First-principles data

[DFT-HSE06] interstitial hydrogen near the HfO2/Ge(001) heterointerface, 0.1 Å into the Ge from interface 2, the lower (001) face of Ge against HfO2, bonded to 1 O at charge +1, bonded to 1 O at charge -1 (remark: one site in one model; one charge is only metastable; includes a wider rearrangement of the stack; the H stays a proton, with its electrons on the stack's own atoms; its depth differs with its charge; this method missed its lab check): +1/0 trap level above the germanium valence band edge = 2.30 eV, depth of the (+1/0) transition level below the Ge conduction band edge = -1.64 eV, E(+1/0) − EV, with EV of amorphous HfO2 = 4.09 eV, thermodynamic transition level (+1/0), energy below the conduction band minimum of amorphous HfO2 = 1.46 eV, +1/-1 trap level above the germanium valence band edge = 1.35 eV, depth of the (+1/-1) transition level below the Ge conduction band edge = -0.68 eV
[DFT-r2SCAN] interstitial hydrogen near the GeO2/Ge(111) heterointerface, site in a-GeO2 at 2.2 Å from interface no. 1, coordinated by 1 O in the +1 state and by 1 O in the -1 state (remark: one site in one model; one charge is only metastable; the H stays a proton, with its electrons on the stack's own atoms; the same calculation in HSE06 missed its lab check): +1/0 trap level above the germanium valence band edge = 0.52 eV
[DFT-HSE06] interstitial hydrogen near the SiO2/Ge(001) heterointerface, host a-SiO2, depth from interface 2: 5.6 Å, bonded neighbors: 1 O at q = +1, 1 Si at q = -1 (remark: one site in one model; a metastable level; this method missed its lab check): 0/-1 trap level above the germanium valence band edge = 0.00 eV, depth of the (0/-1) transition level below the Ge conduction band edge = 0.67 eV, E(0/-1) − EV, with EV of amorphous SiO2 = 3.60 eV, thermodynamic transition level (0/-1), energy below the conduction band minimum of amorphous SiO2 = 3.87 eV
[DFT-HSE06] a Ge vacancy near the interface of pseudomorphic Ge on Si(001), 3.6 Å into the Ge from interface 1, at a site bonded to 4 Ge (remark: one site in one model; this method missed its lab check): 0/-1 trap level above the germanium valence band edge = 0.07 eV, depth of the (0/-1) transition level below the Ge conduction band edge = 0.38 eV, 0/-1 trap level above the silicon valence band edge = 1.03 eV, depth of the (0/-1) transition level below the Si conduction band edge = 0.10 eV, -1/-2 trap level above the germanium valence band edge = 0.27 eV, depth of the (-1/-2) transition level below the Ge conduction band edge = 0.17 eV